Simulation summary

Formula & Case & Theory & Remark & Result \\
\hline
a-SiO2 with an OH site density of 4.1 sites/nm² & reaction O-[C3H9Si]* + Mn(iPr-amd)2 → O-Mn(iPr-amd)* + [C3H9Si]iPr-amd (Mn(iPr-amd)2 = bis(N,N'-diisopropylacetamidinato)manganese) at a full inhibitor layer of (dimethylamino)trimethylsilane (bound by SiMe3(NMe2) + H* → SiC3H9* + C2H7N; 2.8 per nm²), less one molecule per cell,, A = 1.45 nm² per cell & HSE06-D3(BJ)//r²SCAN+rVV10 & not checked against measurements; one patch of a glass that a learned potential made; the slab has a lower form & energy change of reaction from isolated reactants to adsorbed products 0.47 eV; ΔEr for non-interacting reactants going to non-interacting products 0.64 eV \\
W native oxide, modeled as a-WO3 with 4.1 OH/nm² & reaction Hf(NMe2)4 → HfC8H24N4(H2)* (in which the surface's O-H bond parts, with what it took from the surface in brackets; Hf(NMe2)4 = tetrakis(dimethylamido)hafnium) at a full inhibitor layer of butylphosphonic acid (bound by BuPO3H2 + OH* → PC4H10O3* + H2O; 1.4 per nm²), A = 1.46 nm² per cell & rev-vdW-DF2//r²SCAN+rVV10 & not checked against measurements; one patch of a glass that a learned potential made & energy change of reaction from isolated reactants to adsorbed products -3.24 eV \\
a-MoO3 surface (4.1 OH nm⁻²) representing the native oxide of molybdenum & reaction Mo(C6H6)2 → C12H11Mo* + H* (by C-H scission, and then H2O leaves to the gas, taking the surface's OH with it), A = 1.46 nm² per cell & optB88-vdW//r²SCAN+rVV10 & not checked against measurements; a structure isn't fully relaxed; one patch of a glass that a learned potential made; other bonds change too & reaction energy between isolated reactants and isolated products, surface annealed -0.98 eV \\
pristine (100) surface of TiN & reaction Hf(MeCp)2Me2 → C14H19Hf* + H* (by C-H scission, with the H going to the surface's N; Hf(MeCp)2Me2 = dimethylbis(methylcyclopentadienyl)hafnium), A = 1.78 nm² per cell & RPBE//r²SCAN+rVV10 & not checked against measurements & energy change of reaction from isolated reactants to adsorbed products 1.96 eV \\
clean (111) facet of Pt & reaction [C4H7O]* + MoO2Cl2 → Cl* + [C4H7O]MoO2Cl* at a full inhibitor layer of butanal (bound by butanal → C4H7O* + ½ H2; 5.4 per nm²), less one molecule per cell,, A = 1.67 nm² per cell & rev-vdW-DF2//r²SCAN+rVV10 & not checked against measurements; the reference layer relaxed to a lower form & energy change of reaction from isolated reactants to adsorbed products 0.27 eV \\
hydroxylated h-La2O3(0001) with 10.0 OH nm⁻² & reaction [C4H9S]* + Ru(tmm)(CO)3 → [C4H9S]Ru(tmm)(CO)2* + CO (Ru(tmm)(CO)3 = tricarbonyl(trimethylenemethane)ruthenium) at a full inhibitor layer of butanethiol (bound by BuSH + OH* → C4H9S* + H2O; 5.8 per nm²), less one molecule per cell,, A = 1.20 nm² per cell & optB88-vdW//r²SCAN+rVV10 & not checked against measurements; other bonds change too; the slab has a lower form; the surface has many forms, and lower ones may exist & energy change of reaction from isolated reactants to adsorbed products 1.67 eV; ΔEr for non-interacting reactants going to non-interacting products 1.71 eV \\
clean (111) facet of Cu & reaction HfCp2Me2 → HfC11H13* + CH3* (HfCp2Me2 = bis(cyclopentadienyl)dimethylhafnium) at a full inhibitor layer of acetic acid (bound by AcOH → C2H3O2* + ½ H2; 6.7 per nm²), less one molecule per cell,, A = 1.48 nm² per cell & r²SCAN+rVV10 & not checked against measurements; the inhibitors move aside, over an unknown barrier & energy change of reaction from isolated reactants to adsorbed products -0.49 eV \\
a-TiO2 with an OH site density of 4.1 sites/nm² & reaction Ru(acac)2(CO)2 → RuC12H14O6* (in which its C bonds to the surface's O; Ru(acac)2(CO)2 = bis(acetylacetonato)dicarbonylruthenium), A = 1.46 nm² per cell & rev-vdW-DF2//r²SCAN+rVV10 & not checked against measurements; one patch of a glass that a learned potential made & energy change of reaction from isolated reactants to adsorbed products -0.27 eV \\
a-Si3N4 with 4.3 F/nm² and 4.3 NH/nm² & reaction N-H* + Mo(PhEt)2 → N-Mo(PhEt)(PhEt·H)* (Mo(PhEt)2 = bis(ethylbenzene)molybdenum), A = 1.16 nm² per cell & ωB97M-V//r²SCAN+rVV10 & not checked against measurements; a structure isn't fully relaxed; its edge-sharing tetrahedra may be unusually reactive; one patch of a glass that a learned potential made; the slab has a lower form & energy change of reaction from isolated reactants to adsorbed products 0.33 eV \\
Si(100)-(2×1), with one NH2 and one H on each dimer, and every NH2 on the same side of the row & reaction Si-H* + HfCp(NMe2)3 → Si-Hf(C5H5)(NMe2)2* + HNMe2 (HfCp(NMe2)3 = (cyclopentadienyl)tris(dimethylamido)hafnium), 1.18 nm² cell & ωB97M-V//r²SCAN+rVV10 & not checked against measurements & energy change of reaction from isolated reactants to adsorbed products -0.40 eV; ΔEr for non-interacting reactants going to non-interacting products -0.02 eV; by-product desorption energy 0.38 eV \\
clean (110) facet of Mo & reaction [C6H13S]* + MoCl5 → Cl* + [C6H13S]MoCl4* at a full inhibitor layer of hexanethiol (bound by HexSH → C6H13S* + ½ H2; 5.9 per nm²), A = 1.54 nm² per cell & optB88-vdW//r²SCAN+rVV10 & not checked against measurements & energy change of reaction from isolated reactants to adsorbed products -0.67 eV; ΔEr for non-interacting reactants going to non-interacting products 0.95 eV \\
amorphous Al2O3 with 7.2 F per nm² & reaction Hf(NMe2)4 → Hf(NMe2)3* + NMe2* (Hf(NMe2)4 = tetrakis(dimethylamido)hafnium) at a full inhibitor layer of aniline (bound by aniline → aniline*; 0.9 per nm²), 1.11 nm² cell & rev-vdW-DF2//r²SCAN+rVV10 & not checked against measurements; in the adsorbed product the ligand only bridges to the surface; one patch of a glass that a learned potential made; the slab has a lower form & energy change of reaction from isolated reactants to adsorbed products -1.51 eV \\